PbTiTe3 [No. 160] | DFT (PBE) | density of states within about 0.2 eV of the Fermi level: 0.540 states/eV per atom